{"formula": "Sc2AlN3", "sg": "C2/m", "case": "neutral Al-on-Sc antisite (site 1 of 2), 24-atom cell, from the pure elements", "xc": "DFT (r2SCAN)", "remark": "doubtful: it includes the strain energy of another functional's geometry", "defect formation energy [eV]": 1.34}
{"formula": "Al5Ga3Se4Te4", "case": "2D sheet", "xc": "PBE0@PBE", "remark": "doubtful", "E_vac − E_VBM [eV]": 5.87}
{"formula": "LaYAl2O6 (lanthanum yttrium aluminum oxide)", "sg": "R32", "case": "Pb atom occupying an Al lattice site (Pb_Al), 1 in 8", "xc": "DFT-LDA", "substitution energy [eV]": 9.34}
{"formula": "MnCoSb4 (manganese cobalt antimonide)", "sg": "P2/m", "xc": "DFT (PBEsol)", "net magnetic moment μ [Bohr magnetons per atom]": 0.35}